Simulation summary

1. hydroxylated wz-ZnO(0001) (5.6 μ-OH nm⁻²), C atom (in C2H5O; bonded to 3 H and C) of the adsorbed product of the step OH* + EtOH → OEt* + H2O, coverage 0.92 per nm²: PBEsol ΔSCF on r²SCAN+rVV10 geometries (remark: the slab has an unscreened polarization field; the slab's own field lowers the top's lines by roughly 0.2 eV against the substrate's; the product may have lower forms) C 1s core ionization energy (relative to the vacuum level of the surface with no adsorbate, calibrated using one experimental peak) 288.77 eV
2. (111) face of TiN with NH filling all positions of the missing next nitrogen layer, C atom (in C2H5Zn; bonded to 2 H, C and Zn) of the adsorbed product of the step N-H* + ZnEt2 → N-ZnEt* + C2H6, coverage 1.08 per nm²: RPBE ΔSCF on r²SCAN+rVV10 geometries (remark: its lab check passed, but had no case like this; an idealized termination; the product may have lower forms; the hole is probably overscreened in this small cell) C 1s core-level binding energy relative to EF (calibrated against one experimental peak) 284.65 eV
3. hydroxylated α-cristobalite SiO2(101) (single silanols, 4.9 OH/nm²), C atom (in a molecule with no bond to the surface; bonded to 3 H and Si) of intact adsorbed SiHMe(OEt)2, coverage 0.61 per nm²: r²SCAN ΔSCF on r²SCAN+rVV10 geometries (remark: its lab check passed, but had no case like this) C 1s core ionization energy (relative to the vacuum level of the surface with no adsorbate, calibrated using one experimental peak) 290.18 eV
4. amorphous Al2O3 with 7.2 OH groups/nm², C atom (in a molecule with no bond to the surface; bonded to H, 2 C and Ru; C-C 1.42 to 1.43 Å, C-Ru 2.19 Å; one of 2 alike) of intact adsorbed tricarbonyl(1,3-cyclohexadiene)ruthenium, coverage 0.90 per nm²: r²SCAN ΔSCF on r²SCAN+rVV10 geometries (remark: its lab check passed, but had no case like this; one small patch, and a learned potential made the glass; the surface is metastable, as it has a lower form) C 1s core ionization energy (relative to the vacuum level of the surface with no adsorbate, calibrated using one experimental peak) 290.68 eV